{"compound": "Co3MnF12", "space_group": "C2/c", "method": "r2SCAN+U", "enthalpy of formation [eV atom⁻¹]": -2.29}
{"compound": "Fe2CuGe", "space_group": "P63/mcm", "method": "r²SCAN", "enthalpy of formation [eV atom⁻¹]": 0.00}
{"compound": "In2NbO3", "space_group": "P-1", "method": "r²SCAN", "enthalpy of formation [eV atom⁻¹]": -1.93}
{"compound": "TcCoSi2", "space_group": "P21", "system": "non-spin-polarized", "method": "r²SCAN", "enthalpy of formation [eV atom⁻¹]": -0.45}
{"compound": "Nb5Fe3", "space_group": "C2/m", "method": "r²SCAN", "enthalpy of formation [eV atom⁻¹]": 0.14}
{"compound": "SbAsSe4", "space_group": "P21", "method": "r2SCAN+rVV10", "enthalpy of formation [eV atom⁻¹]": -0.16}
{"compound": "SrNb2", "space_group": "P21/m", "method": "r²SCAN", "enthalpy of formation [eV atom⁻¹]": 0.07}
{"compound": "Ca2CoRh4B4", "space_group": "Fmmm", "method": "r²SCAN", "enthalpy of formation [eV atom⁻¹]": -0.60}